Simulation summary

| Compound | System | Theory | Remark | Result |
|---|---|---|---|---|
| reaction Ru(EtCp)2* → Ru(EtCp)* + (EtCp)* on Ru(10-15) precovered with 5.9 O per nm² | 1.69 nm² surface supercell | harmonic transition-state theory on rev-vdW-DF2 | this method missed its lab check on clean surfaces' barriers; the layer rearranges into a higher form than its reference, and a lower one may exist; the search may have missed a lower arrangement of the layer; may be too fast, as any rise to the separated fragments isn't counted | log10 of the reaction probability per collision from the gas (300 °C, if the layer doesn't block it) 0.0 |
| cleavage of the In–O bond by H3PO4 in water for the In(OH)2(H2O)-OIn(OH)2(H2O) cluster model of In2O3 | extra explicit H2O: 3, etchant: 1 mol/L, path: alternative to lowest found, mechanism: metal binds incoming group first | ωB97M-V/SMD//B3LYP-D4 | this method missed its lab check; the metal has fewer neighbors than in many solids, so may react far more easily than its film; the metal may hold too few waters; ωB97M-V's barriers on metals are below measured ones; forms with a further bridge, which can be much lower, were left out | Gibbs energy barrier at 25 °C (largest rise from the reactants or any minimum reached first) 47.5 kJ/mol |